crystal	theory	remark	ΔH(298 K) of reaction [eV]
reaction MoO2I2(g) + Si2H6(g) → Mo(s) + 2 SiO(g) + 3 H2(g) + 2 I(g)	ωB97M-V with measured sublimation enthalpies	this method missed its lab check	3.21
the reaction 1/2 [RuCl2(CO)3]2(g) + 1/3 B2H6(g) → Ru(s) + 2/3 BCl3(g) + 3 CO(g) + H2(g)	CCSD(T) with measured sublimation enthalpies	-	1.14